Simulation summary

rutile GeO2 in P42/mnm, Ga on Ge's site next to Si on Ge's site, charge +1, spin 1, about Cs symmetry, nucleus: O with 1 Si at 1.83 Å and 2 Ge at 1.92 Å, 4.86 Å from the atom with the most spin, mean of 2 alike by r²SCAN on HSE06 geometries -> quadrupolar coupling constant χ of oxygen-17 6.37 MHz, Voronoi spin population of the atom 0.081 electrons
zinc blende SiGe, gold-for-silicon substitution, an ordered alloy, charge -1 by r2SCAN (remark: such values missed their lab check; the ground state's spin is unsure; one k-point can split like atoms by about 0.3 eV; the frozen core may make Si's shifts 10 to 20% too large) -> ΔEB(Si 2p) relative to the perfect crystal (initial state, mean of 2 atoms 3.8 Å from the defect centre) -0.23 eV, initial-state Si 2p core-level binding energy shift relative to the pristine crystal, averaged over 4 atoms at 3.9 Å from the defect center (lower value of 2 inequivalent site types at that distance) -0.34 eV, silicon 2p initial-state chemical shift in binding energy, referenced to the perfect lattice and averaged over the 2 atoms in the higher-valued of 2 distinct sets lying 3.9 Å from the centre of the defect -0.21 eV, Si 2p XPS binding energy shift from the pristine host (initial-state approximation, one atom 4.0 Å away from the defect center) -0.42 eV, ΔEB(Si 2p) relative to the perfect crystal (initial state, mean of 3 atoms 4.1 Å from the defect centre) -0.40 eV
the reaction SiF2I2* → SiF2I* + I* on Si/Ti-terminated Ti5Si3(0001) by harmonic transition-state theory on optB88-vdW//rev-vdW-DF2 (remark: the same calculation in rev-vdW-DF2 missed its lab check on barriers; the program warned about an electronic state; an adsorbate has partly split; it probably has a faster way to split) -> log10 of the rate constant of the forward reaction in s⁻¹ at 200 °C 11.2, log10 of the rate constant of the forward reaction in s⁻¹ at 300 °C 11.5, log10 of the rate constant of the forward reaction in s⁻¹ at 400 °C 11.7
amorphous In-Zn oxide (In:Zn = 1:1), O atom (bonded to 4 In at 2.08 to 2.44 Å), defect-free, quenched sample 7 by r²SCAN with semicore states (remark: such values missed their lab check; a learned potential made the glass) -> ¹⁷O C_Q -2.09 MHz
the reaction MoOF4* → MoOF3* + F* on Mo(110) precovered with 10.7 H per nm², 1.12 nm² cell by harmonic transition-state theory on optB88-vdW//rev-vdW-DF2 (remark: the same calculation in rev-vdW-DF2 missed its lab check on clean surfaces' barriers; the saddle is mainly another motion than the bond's breaking; may be too fast, as any rise to the separated fragments isn't counted) -> log10 of the rate constant of the forward reaction in s⁻¹ at 200 °C 9.5, log10 of the rate constant of the forward reaction in s⁻¹ at 300 °C 10.2, log10 of the rate constant of the forward reaction in s⁻¹ at 400 °C 10.7, log10 of the probability of reaction per impinging gas molecule at 300 °C, provided the layer does not block it 0.0
H_i near the SiO2/GaN(1-100) interface, 3.5 Å into the amorphous SiO2 from interface 2, bonded to 1 O at charge +1, bonded to 1 Si at charge -1, Fermi level at the VBM of GaN, against H2 molecules by HISS (remark: one site in one model; its depth differs with its charge; not checked against measurements) -> ΔEf, charge state +1 -2.67 eV
the reaction RhCp(CO)2* → Rh(CO)2* + (Cp)* on Rh(211) precovered with 1.7 (Cp) per nm², 1.78 nm² cell by rev-vdW-DF2 (remark: this method missed its lab check on clean surfaces' barriers; the layer rearranges into a higher form than its reference, and a lower one may exist; the search may have missed a lower arrangement of the layer; the clean surface's value is doubtful) -> ΔΔE_TS (covered − clean, each vs. gas phase) 0.80 eV
Si-Si bond-breaking attack of OH⁻(aq) on the Si(SiH3)2(OH)-SiH3 cluster model of silicon, 2 further explicit waters, etchant at 1 mol/L, associative path by DLPNO-CCSD(T)/CBS//B3LYP-D4 plus ωB97M-V/SMD solvation (remark: this method missed its lab check) -> Gibbs free energy of the reactant complex relative to the separated reactants at 25 °C -33.7 kJ/mol, free energy of TS1 (Si–O formation with H transfer) relative to the isolated reactants at 25 °C 30.3 kJ/mol, G_rel of the 1st intermediate (adduct, T = 25 °C, referenced to separated reactants) 8.8 kJ/mol, free energy of the second transition state (Si–Si bond breaking) with respect to the isolated reactants at 25 °C 22.0 kJ/mol, ΔG(separated reactants → Int2) at 25 °C, with the bond cleaved and a new substituent on the central atom -2.2 kJ/mol, G_rel of the 3rd TS (H transfer, T = 25 °C, zero at separated reactants) 1.2 kJ/mol
reaction CHCHCHCHCCH* + O* → CHCCHCHCCH* + OH* on the W(110) surface by r²SCAN+rVV10//rev-vdW-DF2 (remark: the same calculation in rev-vdW-DF2 missed its lab check) -> activation energy relative to the separately adsorbed reactants 1.85 eV
reaction Ru(CH2CHCHCH2)(PhEt)(g) + 26/3 O3(g) → Ru(s) + 12 CO2(g) + 6 H2(g) + 2 H2O(g), PhEt: ethylbenzene by CCSD(T) with measured sublimation enthalpies -> 298 K reaction enthalpy -69.12 eV
amorphous mixed oxide of indium, gallium and zinc in the atomic proportions 1:3:2, O atom (bonded to 3 Ga; 3.76 Å from the defect) at interstitial H (charge +1; as a hydroxyl; nearest metals Ga at 2.4 Å, Zn at 2.6 Å, Ga at 2.7 Å, Ga at 2.9 Å and Zn at 3.0 Å) by r2SCAN (remark: not checked against measurements; a learned potential made the glass; without the cell's charged background, about 0.2 eV higher per unit of positive charge; with the core hole its sign may differ) -> initial-state ΔBE(O 1s) vs. the O mean in the defect-free film 0.32 eV, initial-state O 1s core-level binding energy shift relative to the same atom in the defect-free structure 0.21 eV
bare (100)-oriented copper surface, intact adsorbed NH2, coverage 0.99 per nm² by r²SCAN on r²SCAN+rVV10 geometries -> surface work function in the presence of the adsorbate 4.30 eV